Computed values

formula  symmetry  system  method  work function φ [eV]
orthorhombic NbW₉  Cmmm  (110) surface plane  r2SCAN  4.36
orthorhombic V₅B₆  Cmmm  (101) surface plane  r2SCAN  4.66
tetragonal MnB  I4₁/amd  (114) surface plane  r2SCAN  4.56
tetragonal Zr₃P  P4₂/n  (120) surface plane  r2SCAN  3.50
cubic Er₂Ir₆B  Fm3̄m  (110) surface plane  PBEsol  4.43
orthorhombic Zr₂Ta₂GaB₆  Cmmm  (010) surface plane  r2SCAN  4.31
hexagonal ErIr₃B₂  P6/mmm  (112̄1) surface plane  r2SCAN  4.75
orthorhombic TaCoSi  Pnma  (101) surface plane, ISPIN = 1  PBEsol  4.27